Computed values

When Ag3PbZn2O6 in C2/m is calculated with DFT (r2SCAN), the calculated electronic band gap is 0.00 eV. We ran r²SCANh on PbLu15W7ReO48 in P1 and found that its average volume per atom is 12.0 Å³ per atom.